Computed values

* surface reaction Al(C2H5)F(a) → AlF(a) + C2H5(a) over Al-terminated TiAl(110) (γ phase): rev-vdW-DF2 breaking Al-C bond distance at the TS 2.67 Å, imaginary frequency of the transition state (magnitude, rigid slab) 48 cm⁻¹, q_Bader(ads) at the TS -0.94 e, ZPE difference between transition state and initial state -0.02 eV
* Al(CH3)ClF* dissociation to AlClF* + CH3* on Al3Ta(110)-Al: rev-vdW-DF2 breaking Al-C bond distance at the TS 2.75 Å, imaginary frequency of the transition state (magnitude, rigid slab) 65 cm⁻¹, q_Bader(ads) at the TS -1.21 e, ZPE difference between transition state and initial state -0.02 eV